Simulation summary

non-crystalline InGaZnO₄, O atom (neighbours Ga at 1.86 Å (which has 4 O), Ga at 1.88 Å (4 O), Zn at 1.98 Å (4 O); 2.56 Å from the defect) at interstitial H (charge -1; as H on metal; nearest metals Ga at 1.6 Å, Ga at 2.1 Å, Zn at 3.3 Å, In at 3.3 Å and Ga at 3.3 Å) by HSE06 on r2SCAN geometries (remark: such values missed their lab check; a learned potential made the glass; usually not the lowest form at this charge; the sign means little, as η is near 1) → ¹⁷O quadrupole coupling constant (C_Q) 5.37 MHz, quadrupolar asymmetry parameter ηQ 0.88